Simulation summary

tungsten(VI) oxide (WO3) (P21/c), Cd substituting for W
functional: DD-RSH-CAM
Cd–O nearest-neighbour bond length for charge +1: 2.12 Å
displacement of Cd from the lattice site in charge state +1: 0.35 Å
Cd–O nearest-neighbour bond length for charge 0: 2.10 Å
displacement of Cd from the lattice site in charge state 0: 0.23 Å
Cd–O nearest-neighbour bond length for charge -4: 2.13 Å
displacement of Cd from the lattice site in charge state -4: 0.10 Å

zircon-type hafnium orthosilicate, Cd substituting for Si
functional: r2SCAN
Cd–O nearest-neighbour bond length for charge -2: 1.96 Å
displacement of Cd from the lattice site in charge state -2: 0.48 Å
Cd–O nearest-neighbour bond length for charge -4: 2.10 Å
displacement of Cd from the lattice site in charge state -4: 0.87 Å